Calculated properties

Ni7Al2Si2 [P-6m2]
functional: PBEsol
remark: doubtful: it includes the strain energy of another functional's geometry
E$_{f}$: -0.50 eV atom⁻¹

triclinic Hg$_{4}$S$_{2}$SeTe [P1], P1 chemical order, 50% hetero-pairs
functional: PET-OMat-S (machine-learned potential)
E$_{f}$: -0.13 eV atom⁻¹